Simulation summary

crystal, system, functional, remark, size of the electrostatic potential jump across it [V], thickness between the outermost atomic planes [Å]
α-In2Se3-structured AlGaSe2Te monolayer ordered Se-Al-Te-Ga-Se from its bottom face, "the polar form is the one with its fourfold metal below, lowest form kept from a search in a 1×2 cell, on the polar form's lattice, space group Cm", r2SCAN+rVV10, "not checked against measurements; rough, as the gap is nearly or fully closed; the polar form is unstable; only roughly relaxed, and may have returned to the polar or another known form", 0.59, 6.57